First-principles data

Nb2FeB2 [P4/mbm], neutral Fe monovacancy, supercell size: 30 atoms; r2SCAN meta-GGA; D(E) averaged from about 0.4 eV below to about 0.4 eV above EF: 0.396 states/eV per atom; degree of spin polarisation around EF: 19.81 %; total spin magnetic moment of the cell: 9.781 Bohr magnetons; largest local magnetic moment (spin contribution): 2.189 Bohr magnetons
La2Rh3Zn [R-3m], In substituting for Zn, 1 in 4; mTASK; D(E) averaged from about 0.4 eV below to about 0.4 eV above EF: 0.413 states/eV per atom
IrCo2Ga [F-43m], Co-site Au (next to 4 Co and 4 Ir), substitution level 1/16; DFT (PBEsol); D(E) averaged from about 0.4 eV below to about 0.4 eV above EF: 1.083 states/eV per atom; degree of spin polarisation around EF: -63.20 %; total spin magnetic moment of the cell: 24.81 Bohr magnetons; largest local magnetic moment (spin contribution): 1.776 Bohr magnetons
CaY3Ni8 [Cm]; r2SCAN meta-GGA; D(E) averaged from about 0.4 eV below to about 0.4 eV above EF: 0.758 states/eV per atom
NbMoSe4, 2D form; r2SCAN meta-GGA; D(E) averaged from about 0.4 eV below to about 0.4 eV above EF: 0.509 states/eV per atom
Ti2NbSn [Fm-3m]; r2SCAN-L; D(E) averaged from about 0.4 eV below to about 0.4 eV above EF: 0.778 states/eV per atom
MgIrGe [P4/nmm], Ir-site Cu, substitution level 1/8; DFT (PBEsol); D(E) averaged from about 0.4 eV below to about 0.4 eV above EF: 0.436 states/eV per atom
Y2Pd5Ag [I4/mmm], neutral Y-on-Ag antisite, supercell size: 32 atoms; vdW-DF-cx; D(E) averaged from about 0.4 eV below to about 0.4 eV above EF: 0.291 states/eV per atom
Sc6InGa5 [Immm]; DFT (PBEsol); D(E) averaged from about 0.4 eV below to about 0.4 eV above EF: 0.588 states/eV per atom
Sc2PtSn [P2_1/m]; DFT (PBEsol) (remark: doubtful: the average over energy may be far from the value at the Fermi level itself, and can even change the other way); D(E) averaged from about 0.4 eV below to about 0.4 eV above EF: 0.483 states/eV per atom
Mo2V2Se7Te [Cm], neutral interstitial H atom, supercell size: 24 atoms; r2SCAN+rVV10; D(E) averaged from about 0.4 eV below to about 0.4 eV above EF: 0.144 states/eV per atom; degree of spin polarisation around EF: 4.80 %; total spin magnetic moment of the cell: 2.986 Bohr magnetons; largest local magnetic moment (spin contribution): 1.163 Bohr magnetons
WCr4Ga [F-43m], Mo substituting for Cr, 1 in 16; DFT (PBEsol); D(E) averaged from about 0.4 eV below to about 0.4 eV above EF: 0.728 states/eV per atom